First-principles data

When a freestanding anatase (I41/amd) TiO<sub>2</sub> (112) slab with 6 cation layers (at +2% biaxial strain, bare) is calculated with LDA on r²SCAN+rVV10 geometries (remark: not checked against measurements), the surface energy σ (mean of both faces, relative to the equally strained crystal) is 1.02 J m-2 and the magnitude of the vacuum-level step across the film is 0.00 eV. When a T-phase (P42/nmc) Hf<sub>0.5</sub>Zr<sub>0.5</sub>O<sub>2</sub> (110) film with 2 layers of metal ions and vacuum on both sides (indexed on a 3.6 × 3.6 × 5.2 Å cell, Hf and Zr in alternate planes, with 2 H2O taken up on each face per 26 Å² cell) is calculated with r²SCAN+rVV10 (remark: this method missed its lab check), the surface energy σ (mean of both faces, relative to the crystal and free H2O at 0 K) is -0.23 J m-2.